Crystal; Symmetry; Case; Method; Ionization potential [eV]
(SOF3)(BF4); R3m; (11-20) surface; r2SCAN+rVV10; 8.9